{"formula": "Mg2HgTe3", "sg": "I-4m2", "case": "neutral Mg vacancy, Mg-rich", "xc": "r2SCAN", "formation enthalpy [eV]": 3.98}
{"formula": "CdBa2Se3", "sg": "Pnma, #62", "case": "point defect v_{Cd}^{0}, Cd-rich regime", "xc": "r2SCAN+rVV10", "formation enthalpy [eV]": 2.90}
{"formula": "SnZnCuAgTe4", "sg": "I-4, #82", "case": "point defect v_{Zn}^{0}, Zn-rich regime", "xc": "r2SCAN", "formation enthalpy [eV]": 1.54}
{"formula": "Ni5Na4O10", "sg": "P-1, #2", "case": "point defect v_{Na}^{0}, Na-rich regime", "xc": "r2SCAN+U", "formation enthalpy [eV]": 3.01}
{"formula": "MgSiB2O6", "sg": "R-3, #148", "case": "point defect v_{O}^{0}, O-rich regime", "xc": "r2SCAN", "formation enthalpy [eV]": 6.85}
{"formula": "LiIrIn2", "sg": "Fm-3m", "case": "neutral Li vacancy, Li-rich", "xc": "r2SCAN", "formation enthalpy [eV]": 0.52}
{"formula": "Ni3CoO6", "sg": "R-3", "case": "neutral O vacancy, O-rich", "xc": "r2SCAN", "formation enthalpy [eV]": 2.22}
{"formula": "La2MgTiO6", "sg": "P21/c", "case": "neutral La vacancy, La-rich", "xc": "r2SCAN", "formation enthalpy [eV]": 13.48}
{"formula": "InBiS2", "sg": "P21/m, #11", "case": "point defect v_{Bi}^{0}, Bi-rich regime", "xc": "r2SCAN+rVV10", "formation enthalpy [eV]": 0.72}
{"formula": "Nd4Pt3Ga16", "sg": "P4/mmm", "case": "neutral Ga vacancy, Ga-rich", "xc": "r2SCAN", "formation enthalpy [eV]": 0.62}
{"formula": "Zn6Au6Tb", "sg": "Immm, #71", "case": "point defect v_{Zn}^{0}, Zn-rich regime", "xc": "r2SCAN", "formation enthalpy [eV]": 0.69}
{"formula": "MgCdZn2Te4", "sg": "I-42m", "case": "neutral Te vacancy, Te-rich", "xc": "r2SCAN+rVV10", "formation enthalpy [eV]": 3.13}
{"formula": "HfS3", "sg": "P21/m", "case": "neutral S vacancy, S-rich", "xc": "r2SCAN+rVV10", "formation enthalpy [eV]": 0.50}
{"formula": "GaSc2LiO", "sg": "P4/mmm, #123", "case": "point defect v_{O}^{0}, O-rich regime", "xc": "r2SCAN", "formation enthalpy [eV]": 7.02}
{"formula": "ZnCa2O3", "sg": "Cmc21, #36", "case": "point defect v_{Zn}^{0}, Zn-rich regime", "xc": "r2SCAN", "formation enthalpy [eV]": 5.42}
{"formula": "GaAlP2", "sg": "P-4m2", "case": "neutral Ga vacancy, Ga-rich", "xc": "r2SCAN", "formation enthalpy [eV]": 4.90}
{"formula": "CdMg2S3", "sg": "Cc, #9", "case": "point defect v_{Cd}^{0}, Cd-rich regime", "xc": "r2SCAN+rVV10", "formation enthalpy [eV]": 4.88}
{"formula": "Cu2PbO2", "sg": "C2/c, #15", "case": "point defect v_{O}^{0}, O-rich regime", "xc": "r2SCAN", "formation enthalpy [eV]": 3.41}
{"formula": "Cu7Pt3", "sg": "C2/m, #12", "case": "point defect v_{Pt}^{0}, Pt-rich regime", "xc": "r2SCAN", "formation enthalpy [eV]": 1.58}
{"formula": "FeGa2P3O12", "sg": "C2, #5", "case": "point defect v_{O}^{0}, O-rich regime", "xc": "r2SCAN+U", "formation enthalpy [eV]": 4.28}
{"formula": "Au2SrGe2", "sg": "I4/mmm, #139", "case": "point defect v_{Sr}^{0}, Sr-rich regime", "xc": "LDA", "formation enthalpy [eV]": 3.83}
{"formula": "GaRu4Zr3", "sg": "P4/mmm, #123", "case": "point defect v_{Ru}^{0}, Ru-rich regime", "xc": "r2SCAN", "formation enthalpy [eV]": 1.56}
{"formula": "Ti2ZrO6", "sg": "P1, #1", "case": "point defect v_{Ti}^{0}, Ti-rich regime", "xc": "r2SCAN", "formation enthalpy [eV]": 13.47}
{"formula": "Zr5K4O12", "sg": "P-3m1, #164", "case": "point defect v_{O}^{0}, O-rich regime", "xc": "r2SCAN", "formation enthalpy [eV]": 6.50}